DFT results

DFT (PBE) predicts that trigonal ordered Ga0.5Al0.5As0.5Sb0.5 (P3m1) (pressurized to 1 GPa) (remark: without LO-TO splitting) has an ω_max(Γ) of 318 1/cm.

SevenNet-l3i5 (machine-learned potential) gives tetragonal Mo1 O6 Re1 (P4mm) (remark: without LO-TO splitting) an ω_max(Γ) of 872 1/cm.

MACE-MPA-0 (machine-learned potential) gives cubic Ag1 Au1 Cd2 (Fm-3m) (remark: without LO-TO splitting) an ω_max(Γ) of 117 1/cm.

GFN1-xTB (tight binding) gives Ru (-3% biaxial strain parallel to (10-10)) (remark: without LO-TO splitting) an ω_max(Γ) of 267 1/cm.

PET-OMat-S (machine-learned potential) predicts that orthorhombic F3 La1 (Pnma) (remark: without LO-TO splitting) has an ω_max(Γ) of 433 1/cm.

r2SCAN meta-GGA gives CaF2-type NiSi2 (remark: without LO-TO splitting) an ω_max(Γ) of 333 1/cm.

DFT (PBEsol) gives cubic Hf1 Pt1 (Pm-3m) (lattice fixed to that of HfRu) (remark: without LO-TO splitting) an ω_max(Γ) of 137 1/cm.

SevenNet-0+D3(BJ) (machine-learned potential) gives monoclinic Cd1 O6 Sr2 Te1 (C2/m) (remark: without LO-TO splitting) an ω_max(Γ) of 698 1/cm.